Simulation summary

Al₃BN₄ in Cmc2₁, neutral Cu at an interstitial site, supercell of 32 atoms by LDA (remark: doubtful) => cell spin magnetic moment 0.000 μB, largest local spin magnetic moment μ_spin 0.000 μB
ScInAlN₃ in P3m1, neutral vacant Al site, supercell of 24 atoms by PBEsol (remark: doubtful: the moment doesn't fit the electron count, so bands are partly filled on this k-mesh) => cell spin magnetic moment 1.251 μB, largest local spin magnetic moment μ_spin 0.133 μB
rock-salt BaTe in Fm-3m, neutral C interstitial, 32-atom cell by PBE+D3(BJ) => cell spin magnetic moment 2 μB, largest local spin magnetic moment μ_spin 0.657 μB
Cs₂PdF₆ in Fm3̄m, Au at the Pd position, 1/4 substitution by PBE => cell spin magnetic moment 1 μB, largest local spin magnetic moment μ_spin 0.394 μB
ordered Si₀.₅Ge₀.₅ in P1, neutral vacant Si site (site 4 of 4), supercell of 32 atoms by r²SCAN0 => cell spin magnetic moment 0.000 μB, largest local spin magnetic moment μ_spin 0.001 μB
Fe₂Se₃O₉ in P6₃/m, neutral interstitial O, supercell of 28 atoms by r²SCAN (remark: not the ground state) => cell spin magnetic moment 20 μB, largest local spin magnetic moment μ_spin 4.113 μB
ZnI₂O₆ in P2₁, Si at the I position (site 1 of 2), 12.5% Si doping by r²SCAN+D3(BJ) => cell spin magnetic moment 1 μB, largest local spin magnetic moment μ_spin 0.235 μB
Mg₂Zn₅O₇ in R3m, neutral vacant Zn site (site 3 of 5), supercell of 42 atoms by r²SCAN => cell spin magnetic moment 1.986 μB, largest local spin magnetic moment μ_spin 0.356 μB
In₃Al₂P₂As₃ in Cm, neutral vacant Al site (site 2 of 2), supercell of 30 atoms by PBEsol (remark: doubtful: the moment doesn't fit the electron count, so bands are partly filled on this k-mesh) => cell spin magnetic moment 1.221 μB, largest local spin magnetic moment μ_spin 0.138 μB
beta-Ge3N4 in P63/m, neutral N vacancy (site 2 of 2), 28-atom cell by MS2 (remark: doubtful: the moment doesn't fit the electron count, so bands are partly filled on this k-mesh) => cell spin magnetic moment 0.555 μB, largest local spin magnetic moment μ_spin 0.066 μB
Cs₂NaAlCl₆ in Fm3̄m, neutral H at an interstitial site, supercell of 30 atoms by r²SCAN => cell spin magnetic moment 1 μB, largest local spin magnetic moment μ_spin 0.228 μB
ordered Ge₂.₅Si₀.₅N₄ in I4̄, Ga at the Ge position (site 1 of 2), 1/10 substitution by PBE => cell spin magnetic moment 1 μB, largest local spin magnetic moment μ_spin 0.103 μB
graphite (carbon) in P6₃/mmc, neutral interstitial C, supercell of 36 atoms by LDA => cell spin magnetic moment 2 μB, largest local spin magnetic moment μ_spin 0.103 μB
ilmenite-type MnNiO₃, Si at the Ni position, 1/8 substitution by PBEsol => cell spin magnetic moment 12 μB, largest local spin magnetic moment μ_spin 2.959 μB
ordered Ga₀.₅Al₀.₅N in P3m1, neutral vacant Ga site, supercell of 36 atoms by revPBE+D3 (remark: doubtful) => cell spin magnetic moment 3 μB
α-Si3N4 in P31c, C substituting for N (site 2 of 4), 1 in 16 by PBEsol (remark: doubtful) => cell spin magnetic moment 0.500 μB, largest local spin magnetic moment μ_spin 0.190 μB